HfZrTi2S8 [P-1] by PBE0 (remark: doubtful: it includes the strain energy of another functional's geometry) -> ZrTiS4–HfTiS4 mixing energy (C2/m endmembers as reference) 0.536 meV/atom